Computed values

Within DFT-PBEsol, orthorhombic nickel monosilicide [Pnma] (+0.5% biaxial strain parallel to (001)) is found to have an average DOS within approximately ±0.2 eV of the Fermi level of 0.260 states/eV per atom, a strain energy of 0.558 meV per atom and a direction-averaged in-plane stress σ$_{ip}$ (positive for tension) of 1.522 GPa.